Compound & Space group & Case & Method & Calculated bandgap [eV] \\
\hline
hexagonal Ga1 Pd3 & P6$_3$/mmc & in the Pd$_3$Al lattice & HISS & 0.00 \\
tetragonal Ba1 Bi1 Sb1 Zn1 & I4/mmm & - & LDA & 0.00 \\
NaGaCr2O8 & C2/m & +1.2% biaxial strain in the (100) plane & HSE06 & 3.67 \\
monoclinic Cu2 S1 Se3 Si1 Zn1 & Cc & - & HSE06 & 1.70 \\